Simulation summary

According to DFT-PBEsol, Al6N5P [#8] (fixed Ga6N5P cell) has a theoretical minimum direct band gap of 0.320 eV.